Computed values

formula, space group, case, functional, remark, result
LaScAlGaO6, R3, -, AM05, doubtful: it includes the strain energy of another functional's geometry, ΔH_mix relative to LaAl₂GaO₆ (R3) and LaSc₂GaO₆ (R3) -37.33 meV atom⁻¹
rhombohedral In₄NP₂As (112̄0), "R3m, #160", 4.1-Å-thick slab, LDA, -, CBM depth below vacuum 3.84 eV
monoclinic ordered NaCl₀.₆Br₀.₄ (100), "C2/m, #12", 18.2-Å-thick slab, PBEsol, -, ⟨dNN⟩ 2.783 Å; extent of the slab's atomic coordinates along the surface normal 17.57 Å; shortest nearest-neighbor distance 2.663 Å
orthorhombic SrCaGe, "Pnma, #62", -, RPBE+D3, -, calculated band gap 0.45 eV
orthorhombic CuInSnO₄, "Imma, #74", -, MACE-MPA-0 (machine-learned potential), -, V/N 13.3 A^3/atom
hexagonal TaMoS₂Te₂, "P6̄m2, #187", "antimony incorporated on the molybdenum sublattice, on 1 of 4 sublattice sites", PBEsol, doubtful: it includes the strain energy of another functional's geometry, ΔE_sub 3.43 eV
tetragonal Zr₂Zn (100), "I4/mmm, #139", 4.9-Å-thick slab, r2SCAN, doubtful: it includes the strain energy of another functional's geometry, γ_surf 1.82 J/m²
rhombohedral GeBiSbTe₄, "R3m, #160", -, rev-vdW-DF2, -, V/N 31.9 A^3/atom